Simulation summary

1. hexagonal VNiSi in P63/mmc: HSE06 hybrid DFT computed band gap 0.0 eV
2. orthorhombic Cr4CoRh in Pmma, SL with (m, n) = (2, 2): DFT (PBEsol) computed band gap 0.0 eV